Simulation summary

crystal  space group  system  method  remark  result
(010) orthorhombic Co3Si surface  Cmcm  slab thickness = 7.3 Å  hybrid DFT (HSE06)  doubtful: it includes the strain energy of another functional's geometry  surface energy 1.00 J/m²
(11-20) trigonal MgScCu2Ga2 surface  P-3m1  slab thickness = 10.6 Å  DFT-PBEsol  -  calculated band gap 0.00 eV
monoclinic Ga3AlSiO8  Cm  Cl_O (site 2 of 8), 1 out of 16  hybrid DFT (HSE06)  -  calculated widest gap near the Fermi level 4.044 eV; calculated gap between filled and empty levels 0.000 eV
cubic V6PtNi  Pm-3  -  DFT-PBEsol  -  density of states within about 0.4 eV of the Fermi level 1.264 states/eV per atom
(100) rhombohedral Pb2Cd2SnSe5 surface  R-3m  slab thickness = 10.7 Å  DFT (LDA)  -  ionization potential 4.61 eV
(110) tetragonal cadmium germanium nitride surface  I-42d  slab thickness = 6.9 Å  DFT-PBEsol  -  surface energy 1.58 J/m²
(10-10) hexagonal LaAg3Zn2 surface  P63/mmc  slab thickness = 11.8 Å  DFT-PBEsol  -  surface energy 1.11 J/m²
orthorhombic Sr3PSb  Pmmn  -  DFT (r2SCAN)  -  hole mass (harmonic mean over directions) 0.793 m_e; shear modulus (Hill average) 22.94 GPa; Young's modulus (Hill average) 57.00 GPa; Poisson's ratio (Hill average) 0.242; longitudinal speed of sound in a polycrystal 4.108 km/s; transverse speed of sound in a polycrystal 2.395 km/s
hexagonal Y3CuAl3Si2  P-62m  -  PET-OMAD-S (machine-learned potential)  -  formation energy -0.70 eV per atom
(11-20) rhombohedral CoNi3Cu4 surface  R3m  slab thickness = 6.2 Å  EAM (force field)  -  surface energy 1.89 J/m²
monoclinic Sc3Zr2Co2  C2/m  -  SevenNet-l3i5 (machine-learned potential)  -  lowest optical phonon at the zone centre (negative if imaginary) 68.86 cm⁻¹
hexagonal ScRuGa  P-62m  V_Sc×, pure-element reservoirs, 27-atom supercell  hybrid DFT (HSE06)  doubtful: it includes the strain energy of another functional's geometry  formation energy 3.77 eV
monoclinic SnGaF5  C2/c  Tl_Sn, 1 out of 4  DFT-PBEsol  -  mean distance from the doped site to its 4 nearest neighbours 2.623 Å; change in volume per atom 0.158 %
(100) tetragonal CaScPt2Al surface  I-4m2  slab thickness = 8.3 Å  hybrid DFT (HSE06)  doubtful: it includes the strain energy of another functional's geometry  surface energy 1.16 J/m²
Sn4GeSi3  P1  neutral Ge vacancy, 32-atom cell, from the pure elements  DFT (r2SCAN)  -  formation energy 1.24 eV
trigonal Y3IrRhPtZn3  P3  -  DFT (r2SCAN)  -  density of states within about 0.4 eV of the Fermi level 0.533 states/eV per atom